Crystal; Method; Separation between the nitrogen atom and each of its 4 nearest indium atoms [Å]; k_stretch(N–In) for the 4 nearest In atoms [eV/Å²]
hexagonal indium nitride; HSE; 2.16; 6.9